Simulation summary

Task: estimate the r2SCAN meta-GGA result for EuRh$_{2}$GeSi (space group I4mm).
Answer: shortest Rh–Si bond length 2.37 Å, shortest Rh–Ge bond length 2.47 Å and shortest Eu–Ge bond length 3.19 Å

Task: estimate the r2SCAN+rVV10 result for C12H12CoN10O2 (space group P21/c).
Answer: shortest O–H bond length 0.99 Å, shortest C–H bond length 1.08 Å, NN N–N separation 1.31 Å, shortest C–N bond length 1.33 Å and shortest Co–N bond length 2.09 Å

Task: estimate the r2SCAN meta-GGA result for Ti$_{6}$VIr$_{5}$ (space group Cmmm).
Answer: shortest Ti–V bond length 2.64 Å and shortest Ti–Ir bond length 2.66 Å

Task: estimate the r2SCAN meta-GGA result for Li$_{2}$GdScF$_{8}$ (space group I$\bar{4}$).
Answer: shortest Li–F bond length 1.87 Å, shortest Sc–F bond length 2.10 Å and shortest Gd–F bond length 2.27 Å

Task: estimate the r2SCAN meta-GGA result for Ir5AuZn6 (space group Immm).
Answer: shortest Ir–Zn bond length 2.58 Å and shortest Au–Zn bond length 2.65 Å

Task: estimate the r2SCAN meta-GGA result for Ba$_{2}$In$_{2}$Ge$_{2}$As (space group C2/m).
Answer: shortest In–As bond length 2.67 Å, NN Ge–Ge separation 2.72 Å and shortest Ba–As bond length 3.19 Å

Q: What does r2SCAN meta-GGA give for ScNiPtGa (space group P-6m2)?
A: The shortest Ni–Ga bond length is 2.48 Å, the shortest Pt–Ga bond length is 2.54 Å, the shortest Sc–Ni bond length is 2.75 Å and the shortest Sc–Pt bond length is 2.76 Å.

Task: estimate the r2SCAN+U result for Ba$_{2}$MgFe$_{2}$B$_{2}$P$_{4}$O$_{18}$ (space group P$\bar{1}$).
Answer: shortest B–O bond length 1.39 Å, shortest P–O bond length 1.50 Å, shortest Mg–O bond length 1.94 Å, shortest Fe–O bond length 1.97 Å and shortest Ba–O bond length 2.72 Å

Q: What does r2SCAN+U give for RbKUF$_{6}$ (space group P$\bar{3}$1c)?
A: The shortest U–F bond length is 2.19 Å, the shortest K–F bond length is 2.66 Å and the shortest Rb–F bond length is 2.83 Å.

Task: estimate the r2SCAN meta-GGA result for Y$_{4}$CoGa$_{3}$ (space group Pmm2).
Answer: shortest Co–Ga bond length 2.52 Å, NN Ga–Ga separation 2.60 Å, shortest Y–Co bond length 2.97 Å and shortest Y–Ga bond length 3.01 Å

Task: estimate the r2SCAN meta-GGA result for CaRh$_{2}$GeP (space group I4mm).
Answer: shortest Rh–P bond length 2.35 Å, shortest Rh–Ge bond length 2.46 Å and shortest Ca–Ge bond length 3.13 Å

Task: estimate the r2SCAN+U+rVV10 result for NaMnCl$_{4}$ (space group C2/c).
Answer: shortest Mn–Cl bond length 2.29 Å and shortest Na–Cl bond length 2.74 Å

Task: estimate the r2SCAN meta-GGA result for Mg$_{2}$PtCu (space group Pmmm).
Answer: shortest Mg–Pt bond length 2.72 Å and shortest Mg–Cu bond length 2.73 Å

Task: estimate the r2SCAN+rVV10 result for Ba$_{7}$PdBi$_{2}$O$_{2}$ (space group I4/mmm).
Answer: shortest Ba–O bond length 2.66 Å, shortest Ba–Bi bond length 3.57 Å and shortest Ba–Pd bond length 3.74 Å

Task: estimate the r2SCAN meta-GGA result for NiCu$_{2}$Zn$_{2}$ (space group Cmmm).
Answer: NN Cu–Cu separation 2.46 Å and shortest Ni–Zn bond length 2.50 Å

Q: What does r2SCAN meta-GGA give for CsHgBeF$_{6}$ (space group C2)?
A: The shortest Be–F bond length is 1.53 Å, the shortest Hg–F bond length is 1.99 Å and the shortest Cs–F bond length is 2.99 Å.